Compound, Space group, System, Functional, Result
PdTeICl, "P-1, #2", -, r2SCAN+rVV10, lattice thermal conductivity along a at 300 K by the Boltzmann equation in r2SCAN 2.22 W/(m K); lattice thermal conductivity along b at 300 K by the Boltzmann equation in r2SCAN 2.85 W/(m K); lattice thermal conductivity along c at 300 K by the Boltzmann equation in r2SCAN 1.14 W/(m K); free path beyond which half of the heat is carried at 300 K by the Boltzmann equation in r2SCAN 14.5 nm; mean lattice thermal conductivity with one isotope of each element at 300 K by the Boltzmann equation in r2SCAN 2.02 W/(m K); share of the heat-carrying phonons' scattering that is by four-phonon collisions at 300 K by the Boltzmann equation in r2SCAN 11.0 %
Ho2CCl2, "R-3m, #166", -, BSE on r2SCAN, linear dichroism of the Cl K edge 0.06 Mb; depth of the Cl K edge's first peak under the conduction band by the Bethe-Salpeter equation -3.3 eV
Bi2K5Sb2, "C2/m, #12", "wavelength: 633, thickness: 10", "r2SCAN, for the best-conducting or the mean polarisation", energy of the lowest plasmon for the best-conducting or the mean polarisation 0.88 eV; photon energy at which transitions between bands give an ε2 of 1 for the best-conducting or the mean polarisation 0.37 eV
Ru3Zr2Y, "P4/mmm, #123", -, linear response in r2SCAN, electron-phonon coupling λ 0.11
Al5Pd2Sr, "Immm, #71", -, r2SCAN, volume 18.9 Å³/atom
NiCrTe4, C2/m, -, r2SCAN, shear modulus 10 GPa; Young's modulus 27 GPa
Ga3Sc5, "C2/m, #12", (201) surface, r2SCAN, surface energy 1.49 J/m2
3C-SiC, F-43m, -, "Meep, on r2SCAN with the gap of HSE06", wire grid's extinction ratio at 193 nm 13.8 dB; wire grid's transmittance at 193 nm 4 %
GaY6Si2, "P-62m, #189", -, PBEsol, energy of formation -0.54 eV/atom
Al8Cu4Th, "I4/mmm, #139", -, r2SCAN, shear modulus 62 GPa; Young's modulus 157 GPa
IrGe, Pnma, -, "r2SCAN, harmonic", top of the phonon spectrum by r2SCAN 263 cm⁻¹; lowest phonon among the waves that double the cell (negative if imaginary) by r2SCAN 34 cm⁻¹; ratio of the lowest phonon gap's upper edge to its lower (1 if there is no gap) by r2SCAN 1; root-mean-square displacement of Ge along one axis at 0 K by r2SCAN 0.0379 Å; mean frequency of Ge's vibrations by r2SCAN 193 cm⁻¹; mean force constant of Ge by r2SCAN 173 N/m
CdClF, "P4/nmm, #129", -, r2SCAN+D4, bulk modulus 42 GPa
VMgLiO4, "Cmcm, #63", (100) surface, r2SCAN+rVV10, surface energy 1.06 J/m2
Li2MgGeO4 (lithium magnesium germanate), "Pmn21, #31", -, r2SCAN, net moment 0.00 μB/atom
monoclinic LuAM, -, -, r2SCAN+rVV10, energy of formation -3.71 eV/atom
Cu4YP3, "P4/nmm, #129", -, r2SCAN, bulk modulus 121 GPa